Simulation summary

Q: What does r2SCAN+D3(BJ) give for tetragonal C₂HgN₂ (space group I4̄2d)?
A: The lattice constant a is 9.588 Å, the lattice constant c is 8.715 Å, the density is 4.189 g/cm³, the mean distance to the nearest neighbour is 1.330 Å, the shortest distance from Hg to its first shell of neighbours is 2.029 Å and the longest distance from Hg to its first shell of neighbours is 2.029 Å.
In the lab, C2HgN2 (I-42d) shows a = 9.693, c = 8.896 Å (single crystal) and a density of 4 g/cm³.

Task: estimate the r2SCAN+D3(BJ) result for rhombohedral Sn₂ZrS₃Se₃ (space group R3).
Answer: density 4.898 g/cm³, mean distance to the nearest neighbour 2.587 Å, lattice constant a 6.508 Å, lattice constant c 18.35 Å and mean distance from the Zr site to its 3 nearest neighbours 2.517 Å

Task: estimate the r2SCAN meta-GGA result for ZrZnSb2 (space group Amm2) (remark: doubtful).
Answer: mean Fermi velocity 5.563 10⁵ m/s

Task: estimate the DFT (PBEsol) result for rhombohedral nickel zirconium oxide (NiZrO₃) (space group R3̄) (remark: without LO-TO splitting).
Answer: top optical phonon 638 cm-1

Task: estimate the r2SCAN meta-GGA result for hexagonal palladium barium arsenide (PdBaAs) (space group P6̄m2) (remark: doubtful: it includes the strain energy of another functional's geometry).
Answer: energy of formation -1.04 eV/atom

Task: estimate the DD-r2SCANH result for monoclinic HgPbSnO₂Cl₂ (space group Cm).
Answer: calculated smallest direct gap 3.615 eV

Task: estimate the B1WC result for SrLiBi (space group P63/mmc).
Answer: calculated band gap 1.19 eV

Q: What does r2SCAN meta-GGA give for cubic magnesium yttrium carbide (MgY₃C) (space group Pm3̄m) (+1% axial strain in the [110] direction)?
A: The density is 4.022 g/cm³, the mean distance to the nearest neighbour is 2.703 Å, the shortest distance from Y to its first shell of neighbours is 2.485 Å, the longest distance from Y to its first shell of neighbours is 2.509 Å and the mean transverse strain is -0.251 %.

Q: What does PET-OMAD-S (machine-learned potential) give for tetragonal ordered Hf₀.₅Zr₁.₅P (space group I4mm) (remark: without LO-TO splitting)?
A: The top optical phonon is 335 cm-1.

Task: estimate the DD-RSH-CAM result for hexagonal ordered Ba₀.₅Ca₀.₅S (space group P6₃/mmc).
Answer: calculated band gap 3.59 eV

Task: estimate the PBEsol+SOC result for cubic intermetallic AgNi₄Sn (space group F4̄3m).
Answer: density of states within about 0.2 eV of the Fermi level 1.086 states/eV per atom

Task: estimate the DFT (PBEsol) result for orthorhombic magnesium vanadium oxide (MgVO₃) (space group Cmcm) (+0.8% isotropic strain within the (100) plane).
Answer: net moment 0.20 μB/atom

Q: What does r2SCAN meta-GGA give for Fr2AsP2 (space group Fmmm) (remark: doubtful)?
A: The mean electron mass is 0.48 m_e.

Task: estimate the TM result for orthorhombic TaCs₂OBr₃Cl₂ (space group Fmm2).
Answer: energy of formation -1.91 eV/atom

Task: estimate the HSE06 hybrid DFT result for cubic intermetallic CoNiZnSn (space group F4̄3m) (remark: doubtful).
Answer: volume 14.0 Å³/atom

Q: What does HSE06 hybrid DFT give for trigonal Cs₃Br₂I (space group P3̄m1)?
A: The density is 3.592 g/cm³, the mean distance to the nearest neighbour is 3.726 Å, the lattice constant a is 5.298 Å, the lattice constant c is 13.04 Å and the mean distance from the Br site to its 6 nearest neighbours is 3.698 Å.